DFT results

The (010) face of SrV<sub>4</sub>O<sub>10</sub> in P-1, #2 (outermost layer VO<sub>2</sub>, subsurface O) was studied in r2SCAN+U, where its surface energy equals 0.86 J/m². The (011) face of Ta<sub>11</sub>Ru in Immm, #71 (outermost layer a half layer of Ru, subsurface Ta) was studied in r²SCAN, where its surface energy equals 2.95 J/m². Within r²SCAN, the (110) face of YNbO<sub>2</sub>(SeO<sub>3</sub>)<sub>2</sub> in Cmce, #64 (outermost layer 3 O, subsurface 3 O and OSe) is found to have a surface energy of 0.77 J/m². The (1-10) face of LaBN<sub>2</sub> in P-1, #2 (outermost layer a half layer of N, subsurface B) was studied in r²SCAN, where its surface energy equals 1.09 J/m². Within r²SCAN, the (001) face of orthorhombic-I ZrO<sub>2</sub> (outermost layer O, subsurface O and Zr) is found to have a surface energy of 1.77 J/m². In experiments on ZrO2 (monoclinic, P21/c), the mean surface energy is 1.9 J/m² (surface enthalpy, derived from experimental data). Within r2SCAN+rVV10, the (110) face of Ba<sub>3</sub>AlO in Pm-3m, #221 (outermost layer a half layer of Ba, subsurface BaAlO) is found to have a surface energy of 0.56 J/m². Within r²SCAN, the (121) face of Hf<sub>2</sub>AlSi<sub>2</sub> in Immm, #71 (outermost layer Hf, subsurface Si) is found to have a surface energy of 1.39 J/m². The (10-12) face of BiTiTaO<sub>6</sub> in P-31c, #163 (outermost layer 2 O, subsurface 2 O and TiTa) was studied in r²SCAN, where its surface energy equals 0.67 J/m². Within r²SCAN, the (301) face of Ti<sub>5</sub>O<sub>2</sub> in C2/c, #15 (outermost layer Ti<sub>5</sub>O<sub>2</sub>, subsurface Ti<sub>5</sub>O<sub>2</sub>) is found to have a surface energy of 2.24 J/m². Within r²SCAN, the (011) face of Ba<sub>2</sub>P<sub>2</sub>TeO<sub>9</sub> in P-1, #2 (outermost layer O, subsurface O and Te) is found to have a surface energy of 0.38 J/m². Within r2SCAN+rVV10, the (001) face of Cu<sub>2</sub>InAlTe<sub>4</sub> in I-42m, #121 (outermost layer a half layer of Cu, subsurface 2 Te) is found to have a surface energy of 0.42 J/m². The (100) surface of Er2Fe2Si2C in C2/m (ending in half a plane of C over Er) was studied in r²SCAN, where its surface energy equals 2.24 J/m². The (010) face of CuNiS<sub>2</sub> in Cmc2<sub>1</sub>, #36 (outermost layer S, subsurface Ni) was studied in r²SCAN, where its surface energy equals 0.44 J/m². The (132) face of Ti<sub>2</sub>VO<sub>5</sub> in C2/c, #15 (outermost layer Ti<sub>2</sub>VO<sub>5</sub>, subsurface Ti<sub>2</sub>VO<sub>5</sub>) was studied in r2SCAN+U, where its surface energy equals 1.76 J/m². Within r²SCAN, the (100) face of NaSbF<sub>6</sub> in Fm-3m, #225 (outermost layer F, subsurface NaSbF<sub>4</sub>) is found to have a surface energy of 0.12 J/m². The (100) face of BaPtSi in P2<sub>1</sub>3, #198 (outermost layer Pt, subsurface Ba) was studied in r²SCAN, where its surface energy equals 1.05 J/m².